Computed values

alpha-GeSe in Pnma, carriers: electrons, per-atom: 0.05 by DFT-PBEsol (remark: the doped crystal may be unstable) => critical temperature for superconductivity at an electron doping concentration of 0.05 per atom 1.2 K, superconducting transition temperature from anisotropic theory with 0.05 added electrons per atom 1.3 K, electron-phonon coupling strength with 0.05 extra electrons per atom 0.51, ω_log at an electron doping of 0.05 e/atom 9.2 meV
SbSiTe3 in R-3, carriers: electrons, per-atom: 0.05 by DFT-PBEsol => critical temperature for superconductivity at an electron doping concentration of 0.05 per atom 6.1 K, superconducting transition temperature from anisotropic theory with 0.05 added electrons per atom 6.2 K, electron-phonon coupling strength with 0.05 extra electrons per atom 1.25, ω_log at an electron doping of 0.05 e/atom 5.2 meV
SrAu2O4 in I41/a, carriers: electrons, per-atom: 0.05 by DFT-PBEsol => critical temperature for superconductivity at an electron doping concentration of 0.05 per atom 0.8 K, superconducting transition temperature from anisotropic theory with 0.05 added electrons per atom 1.6 K, electron-phonon coupling strength with 0.05 extra electrons per atom 0.40, ω_log at an electron doping of 0.05 e/atom 21.8 meV